{"formula": "bare, unpassivated (0001) surface of the α polymorph of Al2O3", "case": "Cl atom (bonded to Si, and to Al of the surface; one of 2 alike) of intact adsorbed SiH2Cl2, areal coverage of 0.73 per square nanometer", "xc": "r²SCAN ΔSCF on r²SCAN+rVV10 geometries", "remark": "not checked against measurements; at best metastable, as a reacted form is lower", "ΔEB(Cl 2p3/2) relative to Si-bonded Cl in SiH2Cl2 gas [eV]": 0.17, "initial-state part of BE(Cl 2p3/2) − BE(2p3/2 of Si-bonded Cl in SiH2Cl2 gas) [eV]": 1.35, "final-state contribution to the Cl 2p3/2 core-level shift relative to Cl bonded to Si in gas-phase SiH2Cl2 [eV]": -1.18}